First-principles data

monoclinic KPbVO5 [C2/c] was studied in r²SCAN, where its energy above the convex hull equals 22 meV per atom, its atomization energy per atom equals 4.75 eV/atom, its density equals 5.16 g/cm3 and its E_form (SOC) equals -1.904 eV/atom. Within r2SCAN+U, Ti3V2Sb(PO4)6 [R3] is found to have a minimum phosphorus–oxygen bond distance d_min of 1.50 Å, a minimum titanium–oxygen bond distance d_min of 1.88 Å, a minimum vanadium–oxygen bond distance d_min of 2.13 Å and a minimum antimony–oxygen bond distance d_min of 2.22 Å. monoclinic AsTe2 [P21] was studied in r2SCAN+rVV10, where its per-atom electron population of the occupied Te(5p) states equals 4.1 and its DOS-weighted average of E − E_VBM over occupied Te 5p states equals -2.50 eV. Within r²SCAN, orthorhombic Fr2RbF3 [Immm] is found to have an E_form of -2.79 eV/atom. trigonal Ni2InGa2 [P-3m1] was studied in r²SCAN, where its per-atom electron population of the occupied Ni(3d) states equals 8.9, its occupied Ni 3d band centre relative to EF equals -2.04 eV, its per-atom electron population of the occupied In(5s) states equals 1.1, its occupied In 5s band centre relative to EF equals -6.41 eV, its per-atom electron population of the occupied In(5p) states equals 2.1 and its occupied In 5p band centre relative to EF equals -4.20 eV. Within r²SCAN, orthorhombic Y6AuZn5 [Cmmm] is found to have a L* (CIELAB colour) of 75, an a* of 1, a CIELAB b* of 1 and a chroma (C*ab) of 1. rhombohedral Y8P3NTe4 [R-3m] was studied in r²SCAN, where its mean Y Bader volume equals 15.9 Å3, its mean P Bader volume equals 31.0 Å3, its mean N Bader volume equals 20.7 Å3 and its mean Te Bader volume equals 38.8 Å3. tetragonal LaYCu4Sn4 [P4mm] was studied in r²SCAN, where its R(450 nm) equals 53 %, its R(550 nm) equals 54 %, its R(633 nm) equals 55 % and its R(650 nm) equals 55 %. Within r²SCAN, orthorhombic Ga2SnO4 [Ama2] is found to have an incompressibility of 61 GPa. Within r²SCAN, Sr2MgIr4Sn3 [P-4m2] is found to have a magnitude of the Mg quadrupole coupling constant of 2.11 MHz and a highest-frequency Mg NQR line of 0.633 MHz. Within r²SCAN, orthorhombic La2Ge3Si [Fmmm] is found to have an average QTAIM charge of La of 1.46 e, an average QTAIM charge of Ge of -0.78 e and an average QTAIM charge of Si of -0.58 e. trigonal Rb3P2Br9 [P-3m1] was studied in r2SCAN+rVV10, where its electron density-of-states effective mass equals 0.62 m_e, its effective density of states in the conduction band at 300 K equals 1.2e+19 cm⁻³, its energy distance from the lowest conduction band to the next equals 0.62 eV, its valence-band hole effective mass equals 0.87 m_e, its density of states effective mass of holes equals 2.0 m_e and its effective density of states for holes at T = 300 K equals 7e+19 cm⁻³. cubic MoZn2 [Fd-3m] was studied in r²SCAN, where its atomic volume equals 13.7 Å³/atom. cubic Ba2SnSbO6 [Fm-3m] was studied in r²SCAN, where its N(EF) including spin-orbit coupling equals 0.08 per eV per atom. Within r²SCAN, triclinic RaGa2GeS6 [P1] is found to have an average electron effective mass of 1.50 m_e. Within r2SCAN+rVV10, orthorhombic RhGeTe4 [Cmc21] is found to have an electronic density of states at the Fermi level N(EF) of 0.30 per eV per atom.